Simulation summary

Calculations on the (11-20) surface of TaTi2O6 (space group P-31m) (5.0 Å film) with HSE12s (remark: doubtful: this k-mesh is coarse for a metal) yield an electron affinity of 4.00 eV. Calculations on monoclinic MoTaS2Te2 (space group Pm) with HSE06 hybrid DFT yield a calculated band gap of 0.00 eV. Calculations on Pb at the Ge position (Pb(Ge)) (6-fold site) in rhombohedral Al6Ge5 (space group R-3c) (on 1 of 20 sublattice sites) with PBEsol+D3(BJ) (remark: doubtful: it includes the strain energy of another functional's geometry) yield a substitution energy of 1.09 eV. Calculations on a neutral Cr self-interstitial (Cr(i)) in trigonal CdCrO6I (space group P312) (27-atom host supercell) with PBEsol+DMFT (remark: not the ground state) yield a largest lasting moment of a d shell in the paramagnet of 2.871 μB and a largest instantaneous moment of a d shell of 3.046 μB. With HSE06 hybrid DFT, we obtain for tetragonal PdSrSb (space group I4_1md) a density of states within about 0.2 eV of the Fermi level of 0.340 states/eV per atom. With DFT (PBEsol), we obtain for the (010) surface of monoclinic InPd2Sb (space group P2_1/c) (9.4 Å slab) (remark: doubtful: this method may have relaxed the cell to another structure than the given one) a surface energy of 1.04 J/m2. Calculations on Y substituting for Zr in Zr2Si (space group I4/mcm) (6.25% Y) with MS-PBEl yield a density of states within about 0.4 eV of the Fermi level of 0.649 states/eV per atom. With HSE06 hybrid DFT, we obtain for Au at the Cu position (Au(Cu)) in hexagonal CuNiSrSi (space group P-6m2) (on 1 of 8 sublattice sites) (remark: doubtful: it includes the strain energy of another functional's geometry) a substitution energy of -0.20 eV. Calculations on a neutral S vacancy (V(S)) (site 4 of 4) in monoclinic Nb2ZrHfS8 (space group C2/m) (24-atom host supercell) with vdW-DF yield a density of states within about 0.4 eV of the Fermi level of 0.565 states/eV per atom. Calculations on a neutral O self-interstitial (O(i)) in rhombohedral Pb2AlLiO6 (space group R3) (supercell size: 40 atoms, reference: pure elements) with SevenNet-l3i5+D3(BJ) (machine-learned potential) yield a defect formation energy of 1.54 eV. With SevenNet-l3i5 (machine-learned potential), we obtain for a neutral Pt vacancy (V(Pt)) in tetragonal Ga5PtRh4 (space group P4/mmm) (supercell size: 40 atoms, reference: pure elements) a defect formation energy of 0.75 eV. With MACE-MPA-0+D3(BJ) (machine-learned potential), we obtain for Si at the Ga position (Si(Ga)) in rhombohedral Al2GaIn3N6 (space group R3) (on 1 of 4 sublattice sites) a substitution energy of -1.19 eV. With HSE06 hybrid DFT, we obtain for Sb at the Ge position (Sb(Ge)) in tetragonal CdAg2GeTe4 (space group I-42m) (on 1 of 4 sublattice sites) a calculated gap between filled and empty levels of 0.000 eV. With r2SCAN meta-GGA, we obtain for the (11-20) surface of trigonal Al2CeGe2 (space group P-3m1) (8.5 Å slab) a density of states within about 0.2 eV of the Fermi level of 0.652 states/eV per atom and a largest spin moment on one atom of 1.136 μB. With r²SCAN+D3(BJ), we obtain for Sb at the Ti position (Sb(Ti)) (site 2 of 4) in trigonal Ti4HfS4Se6 (space group P3m1) (x_Sb = 6.25%) a density of states within about 0.4 eV of the Fermi level of 0.283 states/eV per atom. With rev-vdW-DF2, we obtain for the (11-20) surface of rhombohedral NiIrSi4 (space group R-3m) (7.8 Å slab) (remark: doubtful: it includes the strain energy of another functional's geometry) a surface energy of 1.46 J/m2. With r2SCAN meta-GGA, we obtain for Ta at the Zr position (Ta(Zr)) (next to 3 S and 3 Se) in a sheet of TiZr2S3Se3 (on 1 of 6 sublattice sites) a net spin moment of the cell of 1 μB and a largest spin moment on one atom of 0.220 μB. With r2SCAN meta-GGA, we obtain for a neutral Te vacancy (V(Te)) (5-fold site) in triclinic Sn2GeTe4 (space group P-1) (supercell size: 35 atoms, reference: pure elements) a defect formation energy of 0.83 eV. Calculations on orthorhombic SnGa4Pd3Ba2 (space group C222) with vdW-DF2 yield a density of states within about 0.4 eV of the Fermi level of 0.551 states/eV per atom. Calculations on monoclinic Al6NiCoTa4 (space group P2/m) with MACE-MPA-0 (machine-learned potential) yield a volume of 14.8 Å³/atom. Calculations on a neutral O vacancy (V(O)) (4-fold site) in orthorhombic PdCaO3 (space group Cmcm) (supercell size: 30 atoms, reference: pure elements) with HSE06 hybrid DFT (remark: doubtful: it includes the strain energy of another functional's geometry) yield a defect formation energy of 1.88 eV. With DFT (PBEsol), we obtain for a (100)-cut slab of Fe2CaSiP (t ≈ 8 Å, outermost Ca atoms replaced with Sr) a mean distance to the nearest neighbour of 2.358 Å, a height between the outermost atoms of 6.409 Å and a distance from a replaced site to the nearest atom of the rest of the film of 3.178 Å. Calculations on P substituting for Se (site 2 of 6) in a sheet of ScBi2SbSe6 (1 in 24) with r2SCAN meta-GGA (remark: doubtful) yield a work function of 6.01 eV. Calculations on Sb at the Ge position (Sb(Ge)) in rhombohedral Zn2Mg2BaGe2 (space group R-3m) (on 1 of 8 sublattice sites) with r2SCAN meta-GGA yield a density of states within about 0.4 eV of the Fermi level of 0.204 states/eV per atom. With HSE06 hybrid DFT, we obtain for Ga at the B position (Ga(B)) in tetragonal Co2ZrBSi (space group I4mm) (on 1 of 5 sublattice sites) a density of states within about 0.4 eV of the Fermi level of 0.287 states/eV per atom. With HSE12s, we obtain for Tl at the In position (Tl(In)) in tetragonal MnCuIn2S4 (space group I-42m) (on 1 of 8 sublattice sites) (remark: doubtful: the cells may differ in a second way, such as a distortion that only some of them made, so their differences needn't come from the stated change) a density of states within about 0.4 eV of the Fermi level of 0.127 states/eV per atom, a spin polarisation near the Fermi level of 1.64 % and a net spin moment of the cell of 19.24 μB. Calculations on hexagonal SnZrScC (space group P-6m2) with DFT-LDA yield a density of states within about 0.2 eV of the Fermi level of 0.342 states/eV per atom. With HISS, we obtain for a neutral Au vacancy (V(Au)) in orthorhombic SnInAuZr (space group Pmmm) (32-atom host supercell) a density of states within about 0.4 eV of the Fermi level of 0.327 states/eV per atom. Calculations on the (110) surface of MgMo4Ir5 (space group P4/mmm) (7.8 Å film) with r2SCAN meta-GGA yield a work function of 4.69 eV. With DFT (PBEsol), we obtain for a neutral Si vacancy (V(Si)) (site 5 of 15) in trigonal ordered Sn0.0625Si0.9375 (space group P3m1) (64-atom host supercell) a density of states within about 0.4 eV of the Fermi level of 0.107 states/eV per atom. With HSE06 hybrid DFT, we obtain for Na substituting for Rb in RbAuC2 (space group P4/mmm) (1 in 8) a calculated widest gap near the Fermi level of 2.950 eV and a calculated gap between filled and empty levels of 2.950 eV. Calculations on the (100) surface of orthorhombic AlGa2Hf2 (space group Fdd2) (11.6 Å slab) with DFT (PBEsol) yield a density of states within about 0.2 eV of the Fermi level of 0.606 states/eV per atom.